First-principles data

## rhombohedral CsGeCl3 in R3m
HSE06 results
magnetic moment: 0.0 μB/atom

## ZrRu2Be in Fm-3m
LDA results
enthalpy of formation: -0.2 eV per atom

## PbSn₂SeI₄ in I4/mcm, no. 140
r²SCAN+rVV10 results
magnetic moment: 0.0 μB/atom

## MgPd₂Sn in Fm-3m, no. 225
r2SCAN results
mean atomic volume: 17 Å³ per atom

## AgSn4As4P in R-3m
r²SCAN+rVV10 results
magnetic moment: 0.0 μB/atom

## PbSn₂I₆ in R-3m, no. 166
HSE06 results
calculated direct gap Eg^dir: 2.45 eV

## NaVWO₆ in Ima2, no. 46
r2SCAN results
mean atomic volume: 14 Å³ per atom

## Cd₂IBr in P3m1, no. 156
r2SCAN results
magnetic moment: 0.0 μB/atom

## Ba2GeC3H2 in R-3m
r2SCAN results
magnetic moment: 0.0 μB/atom

## CoAlCrS4 in P3m1
r²SCAN+rVV10 results
mean atomic volume: 19 Å³ per atom

## IrInSn in F-43m, no. 216
r²SCAN, for the best-conducting or the mean polarisation results
remark: above a zero of ε1 at 2.05 eV that is too damped to count
lowest plasmon energy (best-conducting or mean polarization): 14.23 eV

## KMgRhF₆ in Pnma, no. 62
rev-vdW-DF2 results
mean atomic volume: 14 Å³ per atom